{"formula": "K3Ir2H9", "sg": "P63/mmc", "xc": "HSE06", "theoretical minimum vertical gap between the valence and conduction bands [eV]": 3.51}